Simulation summary

[HSE06] (110) SnIn surface [I4₁/amd], 3.4 Å slab: vacuum work function = 4.08 eV
[HSE12s] (100) PdLaGe₂Si surface [I4mm], 6.7 Å slab: vacuum work function = 3.96 eV
[BEEF-vdW] LaCo2Zn5 [Immm], (010) surface, 3.6 Å film: vacuum work function = 4.06 eV
[HISS] (001) In₆TiSc₅ surface [Immm], 19.9 Å slab: vacuum work function = 3.92 eV
[optB86b-vdW] Sb3Se4 [R-3m], sheet, 1 layer (remark: doubtful): vacuum work function = 4.66 eV
[PBEsol] Mo2Co3Si4 [Imm2], (010) surface, 17.3 Å film: vacuum work function = 4.65 eV
[HSE06] (100) GaAg₂Sr₂ surface [C2/c], 15.0 Å slab: vacuum work function = 2.34 eV
[PBEsol] (112̄0) ZnAgAu₂ surface [R3̄m], 5.8 Å slab: vacuum work function = 4.58 eV
[MS-B86bl] (100) AuTa₅ surface [Cmmm], 5.1 Å slab: vacuum work function = 3.87 eV
[HSE06] Sc3Ir2Sn [P4/mmm], (101) surface, 9.0 Å film: vacuum work function = 3.32 eV
[r2SCAN+SOC] (110) W₅Ta₄Ti surface [P4/mmm], 9.0 Å slab: vacuum work function = 4.87 eV
[HSE06] HfNbCSn [P63mc], (10-10) surface, 8.4 Å film: vacuum work function = 3.80 eV
[r2SCAN-L] Sc5GeS4 [I4/m], (110) surface, 11.7 Å film: vacuum work function = 2.58 eV
[r2SCAN+D3(BJ)] HfZr2Se3Te3 [Cm], sheet, 2 layers: vacuum work function = 5.02 eV
[r2SCAN+D3(BJ)-ATM] (010) HfY₅N₆ surface [C2/m], 15.2 Å slab: vacuum work function = 2.55 eV
[HSE12s] Pd₅Sc₄Ca, (110) slab, ~9 Å thick, indexed on the ordered crystal's axes, outermost Ca replaced by Sr: vacuum work function = 3.21 eV